Calculated properties

Co2 Ge2 Ni3 Ru3 Si6 in P1, no. 1 by PBEsol → avg. distance from Ru to its 13 NNs 2.637 Å